First-principles data

r²SCAN+rVV10 run on α-cristobalite SiO2(101) surface with 4.9 single silanol groups/nm², reaction Y-O-H* + TiCl4 → Y-O-TiCl3* + HCl (next cycle's ligand exchange; following O-H* + YCp3 → O-Y(C5H5)2* + CpH and then O-Y(C5H5)2* + H2O → O-Y(C5H5)(OH)* + CpH and then O-Y(C5H5)(OH)* + H2O → O-Y(OH)2* + CpH; the grafted Y is bonded to three O and one OH of the surface), 1.63 nm² surface cell (remark: a surface group had already gained or lost an atom, unlike in the equation; the starting fragment isn't quite the equation's) finished: ZPE correction to the activation energy relative to the adsorbed state = -0.12 eV, ZPE correction to the TS energy (relative to separated reactants) = -0.06 eV, change in zero-point energy upon adsorption, before any reaction = 0.06 eV, reaction zero-point energy change ΔZPE (infinitely separated reactants to infinitely separated products) = -0.07 eV